Computed values

RbK2I3 (space group P-3m1, No. 164)
functional: PBEsol
lowest zone-center optical phonon frequency (negative if imaginary): 40.10 cm^-1
one-third of the trace of the high-frequency dielectric tensor: 2.924
n_∞ (orientational average): 1.710
birefringence Δn (n_e − n_o): 0.002

K7TaO6 (space group R3, No. 146)
functional: PBEsol
lowest zone-center optical phonon frequency (negative if imaginary): 18.97 cm^-1
one-third of the trace of the high-frequency dielectric tensor: 3.416
n_∞ (orientational average): 1.848
birefringence Δn (n_e − n_o): -0.066

Cs3NaMoWO8 (space group P3m1), -0.5% biaxial strain in the (0001) plane
functional: PBEsol
lowest zone-center optical phonon frequency (negative if imaginary): 29.89 cm^-1
one-third of the trace of the high-frequency dielectric tensor: 2.919
n_∞ (orientational average): 1.709
birefringence Δn (n_e − n_o): 0.038

Nb2W5 (space group R-3m, No. 166), +1% isotropic strain within the (0001) plane
functional: HSE06
remark: doubtful: differences from other cells or methods may come from unequal k-meshes, smearings or other settings
lowest zone-center optical phonon frequency (negative if imaginary): 146.3 cm^-1